Bromine diffusing interstitially in VSi2 (vanadium disilicide) (P6_222, #180) (Br sits on an Si site and kicks that Si out at equilibrium, highest saddle for migration in the (001) plane, coordination 3 V, 2 Si, off-site Si host atoms) was studied in r2SCAN meta-GGA, where its shortest Br-V distance equals 2.16 Å, its shortest Br-Si distance equals 2.24 Å, its distance of Br from the nearest ideal Si site (a vacated one) equals 1.41 Å and its length of Br's hop equals 2.12 Å.